Computed values

We ran r2SCAN meta-GGA on an O atom (bonded to 1 In and 2 Ga; to 1 In and 3 Ga without the defect; 3.58 Å from the defect) at interstitial H (charge -1; as a hydroxyl; nearest metals In at 2.6 Å, Ga at 2.6 Å, In at 2.6 Å, Ga at 2.9 Å and Ga at 3.3 Å) in amorphous oxide with a metal composition of In:Ga:Zn = 1:2:1 (remark: such values missed their lab check; a learned potential made the glass; metals trap two of the electrons, and in HSE06 such forms are almost never as stable as charge +1; includes a lasting rearrangement of the glass; the sign means little, as η is near 1) and found that its C_Q(¹⁷O) is -4.94 MHz and its EFG tensor asymmetry is 0.92. We ran rev-vdW-DF2 with HSE06 band edges on Sn substituting for B (SnB) in cubic boron monoarsenide (Δμi = 0 for all elements, relative to the elemental phases) (remark: not converged with the cell's size; not checked against measurements) and found that its ΔHf (EF = E_VBM + Eg/2) is 3.80 eV and its stable charge state q at midgap EF is 1 e. We ran transition-state theory on r2SCAN+rVV10 on one adsorbed H atom on an Ag(111) substrate (remark: this method missed its lab check on barriers) and found that its hop frequency per pathway in the easiest direction at 25 °C is 1.7e+11 s⁻¹ and its hop frequency per pathway in the easiest direction at 100 °C is 4.1e+11 s⁻¹. We ran HSE06//r2SCAN+rVV10 on the reaction HF(g) → HF(surface, split or whole) on 4H-SiC(0001), with one H on each top Si atom, after adsorbing 2.0 HF per nm² (0.98 nm^2 surface supercell) (remark: r2SCAN+rVV10 missed its lab check on metals; a rebuilt layer, which a real surface needn't reach; on the hexagonally stacked one of this polytype's two terraces) and found that its integral reaction energy at this coverage, averaged from zero coverage is -0.77 eV and its mean energy change of the reaction on going from 1.0 nm⁻² to this coverage is -1.78 eV. When the ionization of [Hf(OH)₄(H₂O)₂] in water to its conjugate base [Hf(OH)₅(H₂O)]⁻ and H⁺ is calculated with ωB97M-V/SMD//B3LYP-D4 with 12 explicit outer waters (remark: this method missed its lab check; the method's mean absolute error on like measurements is 1.6 log units), the ionisation constant pKa at 25 °C is 7.3 and the ΔG° of reaction at 25 °C is 41.7 kJ mol⁻¹. We ran optB88-vdW//rev-vdW-DF2 on the reaction Al(N(CH3)2)3Cl* → Al(N(CH3)2)2Cl* + N(CH3)2* on Al-terminated θ-CuAl2(001) (remark: the same calculation in rev-vdW-DF2 missed its lab check) and found that its transition-state energy relative to the adsorbed reactant is 0.55 eV. When a free-standing 0.62 nm thick (110) film of RuSi in Pm-3m (3 atomic layers) is calculated with PBEsol on rescaled r2SCAN geometries (remark: this method missed its lab check on elements' work functions), the work function Φ is 4.98 eV. We ran r2SCAN (VASP) on Y on Ru's site at the intrinsic stacking fault on (111) in Ru in Fm-3m and found that its ΔV_rel at a site remote from the fault plane is 11.9 Å³. We ran DFT (PBEsol) on silicon-doped Pca2_1 HfO₂ (6.25% of cation sites) with the dopants filling neighbouring cation planes perpendicular to the polar c axis successively (supercell of Hf₃₀Si₂O₆₄, σij = 0 for all components) (remark: not checked against measurements) and found that its lattice parameter a is 5.256 angstrom, its cell parameter b is 5.004 angstrom and its lattice constant c is 5.029 angstrom. When self-trapped holes (a peroxide at charge +2) in amorphous In-Ga oxide (In:Ga = 1:1) (on atoms within a few Å of an O site at the top of the valence band, originally bonded to Ga at 1.87 Å, In at 2.04 Å, In at 2.23 Å, Fermi level at the conduction band minimum, against the perfect film) is calculated with HSE06 (relaxed in HSE06) (remark: a learned potential made the glass; not checked against measurements, and a related check on crystals missed; one site in one model; a lower form of another sort isn't counted), the formation energy in charge state +1 is 1.58 eV. We ran r2SCAN meta-GGA on V_N in the a-Al₂O₃/TiN(001) stack (two TiN(001) electrodes, O excess of 5.2 nm⁻²) (outermost electrode layer at interface 1, site coordinated by 5 Ti, 8.6×10¹³ cm⁻²) (remark: one site in one model; the defect moves or rebonds away from this site; includes another atom's leaving its site) and found that its shortest Ti···Ti distance across the vacancy site is 3.06 angstrom. We ran PBEsol ΔSCF on HSE06 geometries on a Zr atom (bonded to 6 O at 1.98 to 2.23 Å; 2.8 Å from the defect's centre; 1.1 Å into the amorphous ZrO2 from the interface) at interstitial H (charge +1; at the interface) in a stack of amorphous ZrO2 on amorphous Al2O3 (remark: atoms' shifts narrowly missed their lab check; one small model of the interface) and found that its defect-induced shift in the Zr 3d binding energy of the same atom is 0.42 eV, its initial-state component of the Zr 3d CLS vs. the same atom in the defect-free cell is 0.40 eV and its final-state term of ΔEB(Zr 3d) relative to the same atom in the defect-free model is 0.02 eV. When carbon ingress at the (111) face of palladium (1.7 C atoms per nm², from the lowest-energy adsorption site to the lowest-energy subsurface site at depth ≤ 2.15 Å) is calculated with r2SCAN+rVV10 on rescaled rev-vdW-DF2 geometries, the zero-point-exclusive overall barrier height is 0.27 eV. When the O-O pair (Oᵢ–Oᵢ) in elemental silicon (charge 0, atom: O with 2 Si at 1.62 to 1.65 Å, part of the defect) is calculated with PBEsol ΔSCF on r2SCAN geometries (remark: such values missed their lab check; one k-point can split like atoms by about 0.3 eV), the O 1s core-level binding energy shift relative to interstitial O in charge state 0 is 0.04 eV. When a freestanding (100)-oriented monoclinic ZrO₂ (P21/c) thin film with a thickness of 6 cation layers (surface loading of 1 HF for every 28 Å² of each face) is calculated with LDA on r2SCAN+rVV10 geometries (remark: not checked against measurements; sensitive to the arrangement of H), the absolute value of the vacuum-level discontinuity across the film is 0.00 eV. When one impact of a neutral 25 eV Cl atom on bare m-HfO₂(-111) surface (incident along the normal, aimed at a point 0.1 Å from the highest Hf atom, on a line that passes 1.69 Å from O at the top and 0.10 Å from Hf 0.9 Å below the top, slab at 0 K, depths below the host's highest atom, negative above it) is calculated with r2SCAN molecular dynamics (remark: one trajectory, not a mean), the nearest-neighbor distance of the projectile at t = 0.8 fs is 3.90 angstrom, the nearest-neighbor distance of the projectile at t = 6.2 fs is 3.34 angstrom, the nearest-neighbor distance of the projectile at t = 11.5 fs is 2.81 angstrom, the nearest-neighbor distance of the projectile at t = 16.8 fs is 2.33 angstrom, the nearest-neighbor distance of the projectile at t = 22.3 fs is 1.89 angstrom and the nearest-neighbor distance of the projectile at t = 28.5 fs is 1.51 angstrom. When gaseous RhO(OH)2 (name: dihydroxooxorhodium) is calculated with PBE0-D3(BJ)//ωB97X-D3(BJ) (remark: not checked against measurements; a ground state's spin is unsure), the adiabatic ionization energy is 9.96 eV, the adiabatic electron affinity is 1.94 eV and the vertical photodetachment energy of the anion is 2.17 eV. We ran DD-RSH-CAM + a hydrogenic model with r2SCAN's band mass on Al at an interstitial site (Alᵢ) in gallium(III) antimonide (remark: an unsure finite-size correction; a lower state may be missing; spin-orbit coupling matters here, and is left out; this method missed its lab check) and found that its (+1/0) donor level above the valence band is 1.01 eV and its (+1/0) donor level below the conduction band is 0.00 eV. We ran transition-state theory on optB88-vdW//r2SCAN+rVV10 on p-toluidine adsorbed on amorphous SiO₂ with 4.1 OH/nm² (simulation cell cross-section 1.45 nm²) (remark: not checked against measurements; one patch of a glass that a learned potential made; the slab has a lower form) and found that its Arrhenius Ea for molecular desorption at 250 °C is 1.27 eV, its log10 of the rate coefficient for molecular desorption in s⁻¹ at 150 °C is 3.4, its log10 of the rate coefficient for molecular desorption in s⁻¹ at 250 °C is 6.3, its log10 of the rate coefficient for molecular desorption in s⁻¹ at 350 °C is 8.3 and its log10 of the rate coefficient for molecular desorption in s⁻¹ at 450 °C is 9.7. When adsorbed W(CO)₆ on bare Ir(111) (non-dissociative adsorption, θ = 0.98 nm⁻²) is calculated with r2SCAN+rVV10 (remark: at best metastable, as a reacted form is lower in r2SCAN+rVV10), the deformation energy of the surface is 0.59 eV, the E_def(adsorbate) is 2.19 eV, the interaction energy (E_int) of the distorted fragments, adsorbate and surface is -4.81 eV and the change in nonlocal dispersion energy on adsorption is -1.01 eV. When the reaction Mo((CH3)3CN)2(N(CH3)2)2* + O* → Mo((CH3)3CN)2(CH3NCH2)(N(CH3)2)* + OH* on Mo(110) precovered with 9.1 O per nm² (cell cross-section 1.75 nm^2) is calculated with optB88-vdW//rev-vdW-DF2 (remark: the same calculation in rev-vdW-DF2 missed its lab check on clean surfaces' barriers; the layer rearranges into a higher form than its reference, and a lower one may exist), the activation barrier with respect to the separately adsorbed reactants is 1.43 eV. We ran HSE06 hybrid DFT on an O vacancy (charge +1; the missing O was bonded to 2 Ga and 2 Zn; nearest metals Ga at 2.0 Å, Ga at 2.1 Å, Zn at 2.5 Å, Zn at 2.7 Å and Ga at 3.1 Å) in amorphous Ga-Zn-O with Ga:Zn = 5:1 (remark: not checked against measurements; a learned potential made the glass) and found that its energy above the average of the two neighbouring charge states (positive values indicate a form that is never stable) is 0.39 eV. We ran transition-state theory on HSE06-D3(BJ)//r2SCAN+rVV10 on the reaction [C11H19O2]* + Ru(tmm)(CO)3 → [C11H19O2]Ru(tmm)(CO)2* + CO (Ru(tmm)(CO)3 = tricarbonyl(trimethylenemethane)ruthenium) at a full inhibitor layer of 2,2,6,6-tetramethyl-3,5-heptanedione (enol) (bound by Hthd + NH2* → C11H19O2* + NH3; 1.7 per nm²), less one molecule per cell, on amorphous Si₃N₄ with surface densities of 4.3 NH₂ and 4.3 NH per nm² (10 Pa gas pressure, 1.16 nm² cell) (remark: not checked against measurements; an unconfirmed saddle; its edge-sharing tetrahedra may be unusually reactive; one patch of a glass that a learned potential made; the reference layer relaxed to a lower form; the slab has a lower form; with estimated vibrations) and found that its log10(net TOF / s⁻¹) at 150 °C, without competing reactions is -19.1, its log10(net TOF / s⁻¹) at 250 °C, without competing reactions is -15.5 and its log10(net TOF / s⁻¹) at 350 °C, without competing reactions is -13.0. We ran HSE06 on r2SCAN+rVV10 geometries on hexagonal wurtzite Al₀.₇₅Sc₀.₂₅N having Be on 18.8% of its cation sites and compensating vacancies on 6.25% of its N sites (zero pressure, one Al₂₇Sc₁₂Be₉N₄₅ SQS) (remark: this method missed its lab check) and found that its calculated VBM–CBM gap (counting any defect levels) is 3.13 eV.